Computed values

pair of neutral C and Sb atoms in vacuum, lowest state found, referenced to the free atoms by scalar-relativistic Hartree-Fock (remark: not checked against measurements) -> interaction energy ΔE$_{int}$ at 1.1 Å 38.32 eV, interaction energy ΔE$_{int}$ at 1.2 Å 24.01 eV, interaction energy ΔE$_{int}$ at 1.3 Å 14.30 eV, interaction energy ΔE$_{int}$ at 1.4 Å 7.899 eV, interaction energy ΔE$_{int}$ at 1.5 Å 3.811 eV, interaction energy ΔE$_{int}$ at 1.6 Å 1.285 eV
an isolated pair of neutral Ru and Xe atoms, lowest electronic state found, spin-unrestricted by scalar-relativistic CCSD(T) (remark: unlike r2SCAN's) -> 2M_S at R = 0.5 Å 2
a-Si$_3$N$_4$ with 4.3 NH$_2$/nm² and 4.3 NH/nm², reaction Ru(tmm)(CO)3 → Ru(tmm)(CO)2* + CO (Ru(tmm)(CO)3 = tricarbonyl(trimethylenemethane)ruthenium) at a full inhibitor layer of butylamine (bound by BuNH2 → C4H11N*; 1.7 per nm²), less one molecule per cell,, 1.16 nm² slab cell, gas phase at 10 Pa by transition-state theory on r2SCAN+rVV10 (remark: not checked against measurements; its edge-sharing tetrahedra may be unusually reactive; one patch of a glass that a learned potential made; other bonds change too; the slab has a lower form; with estimated vibrations) -> Arrhenius activation energy of the gaseous product's desorption step, 250 °C 0.17 eV, log10 A (s⁻¹) for desorption of the gaseous product at 250 °C 14.2, log10 of the rate coefficient for desorption of the gaseous product in s⁻¹ at 250 °C 12.6
the reaction SiH2Cl2* → SiH2Cl* + Cl* on Si-terminated CoSi2(111) precovered with 6.3 CH2CHCH2 per nm², 1.12 nm² cell by rev-vdW-DF2 (remark: this method missed its lab check on clean surfaces' barriers; the layer rearranges into a higher form than its reference, and a lower one may exist; the search may have missed a lower arrangement of the layer; the clean surface was searched harder than the layer; only an estimate, as no saddle converged; it binds differently on the clean surface) -> TS energy shift, covered minus clean surface, gas-referenced 6.02 eV